Calculated properties

formula	space group	case	method	computed bandgap energy [eV]
Al₅GaP₅As	No. 25	sheared by +2.25% between the [001] and [010] axes	HSE06 hybrid DFT	2.03